First-principles data

| Compound | Symmetry | Functional | Result |
|---|---|---|---|
| Sr2Pt2Al | P21/c | r²SCAN | elongation of the equilibrium shape 1.17; flatness of the equilibrium shape 1.03; share of the equilibrium shape on its main form of face 20 %; mean surface energy of the equilibrium shape 0.86 J/m²; formation energy of a 5 nm particle -0.801 eV per atom; sphericity of the equilibrium shape 0.95 |
| Ta8InTe | P4/mmm | r²SCAN+rVV10 | elongation of the equilibrium shape 1; flatness of the equilibrium shape 6.45; share of the equilibrium shape on its main form of face 78 %; mean surface energy of the equilibrium shape 0.69 J/m²; formation energy of a 5 nm particle 0.139 eV per atom; sphericity of the equilibrium shape 0.54 |
| Cs2RbPd3In5 | P-3m1 | r²SCAN+rVV10 | elongation of the equilibrium shape 1; flatness of the equilibrium shape 2.9; share of the equilibrium shape on its main form of face 57 %; mean surface energy of the equilibrium shape 0.28 J/m²; formation energy of a 5 nm particle -0.249 eV per atom; sphericity of the equilibrium shape 0.75 |
| zinc blende AlSb | - | r²SCAN+rVV10 | elongation of the equilibrium shape 1; flatness of the equilibrium shape 1; mean surface energy of the equilibrium shape 0.78 J/m²; formation energy of a 5 nm particle -0.055 eV per atom; sphericity of the equilibrium shape 0.93 |